Computed values

mBEEF gives Ba5Mg in P-62m an electronic DOS in a window of about ±0.2 eV centered on the Fermi energy of 1.291 states/eV per atom.